Calculated properties

Q: What does GGA-PBEsol give for an As dopant on a P site (As_P) in pyrite-type PtP2 (site fraction 1/32)?
A: The substitution energy E_sub is 0.51 eV.

Q: What does HSE give for a (100)-oriented surface of LaPd5Al2 in I4/mmm, No. 139 (10.4 Å thick film)?
A: The calculated band gap Eg is 0.00 eV.

Task: estimate the rVV10 result for SnGe3S4Se4 in P222, No. 16.
Answer: electron band mass 0.48 m₀

Task: estimate the GGA-PBEsol result for an Au dopant on a Ni site (Au_Ni) (next to 4 Fe, 4 Ni and 4 Pt) in MnFe2Pt2Ni5 in P4/mmm, No. 123 (doped with 20% gold).
Answer: near-Fermi-level density of states (DOS, window half-width ≈ 0.4 eV) 1.188 states/eV per atom, spin polarization near EF -25.81 %, net spin magnetization integrated over the cell 11.31 μ_B and largest single-site spin moment (m_max) 3.199 μ_B

Q: What does TPSS give for Al3GaGe4O14 in P1, No. 1 (remark: doubtful: it includes the strain energy of another functional's geometry)?
A: The E_form is -2.12 eV atom⁻¹.

Q: What does DFT-LDA give for a neutral Ru vacancy (site 1 of 3) in Ti3Ta2NbRu6 in I4mm (24-atom cell)?
A: The near-Fermi-level density of states (DOS, window half-width ≈ 0.4 eV) is 0.833 states/eV per atom.

Task: estimate the HSE result for a (100)-oriented surface of Ba2Sc2Sb2P in I4/mmm, No. 139 (9.8 Å thick film).
Answer: calculated band gap Eg 0.00 eV

Task: estimate the r²SCAN result for PdCuGa in I4mm, No. 107.
Answer: cell volume per atom 13.6 Å3/atom

Task: estimate the HSE result for a Sn dopant on an As site (Sn_As) (next to 4 In) in In6GaP4As3 in Cm, No. 8 (site fraction 1/9).
Answer: calculated HOMO-LUMO gap 0.000 eV

Q: What does GGA-PBEsol give for a Pt dopant on a Ni site (Pt_Ni) (next to 12 Ni) in Ni7Sn in Fm-3m, No. 225 (site fraction 1/28) (remark: doubtful)?
A: The net spin magnetization integrated over the cell is 8.934 μ_B.

Task: estimate the PET-OMat-S+D3(BJ) (machine-learned potential) result for a Mn dopant on a Zn site (Mn_Zn) in sphalerite (ZnS) (site fraction 1/16).
Answer: substitution energy E_sub 0.37 eV

Q: What does HSE give for In6Al5GeP10Sb2 in Cm, No. 8 (far configuration) (remark: doubtful: it includes the strain energy of another functional's geometry)?
A: The binding energy Eb of the defect pair (negative for attraction) is 0.116 eV.